DFT results

RPBE//rev-vdW-DF2 run on Ru(C6H6)(chd) adsorbed on Ru(10-15) precovered with 11.8 H per nm², 1.69 nm² cell, chd: 1,3-cyclohexadiene (remark: the same calculation in rev-vdW-DF2 missed its lab check on clean surfaces; an adsorbed state may be short-lived) finished: shift in adsorption energy vs. the clean surface (positive if weaker) = 1.43 eV
optB88-vdW//rev-vdW-DF2 run on MoOI3 adsorbed on the Mo(110) surface precovered with 8.0 × 10^14 O atoms/cm², surface cell area 1.12 nm² (remark: the same calculation in rev-vdW-DF2 missed its lab check on clean surfaces; the layer rearranges into a higher form than its reference, and a lower one may exist; an adsorbed state may be short-lived) finished: shift in adsorption energy vs. the clean surface (positive if weaker) = 2.35 eV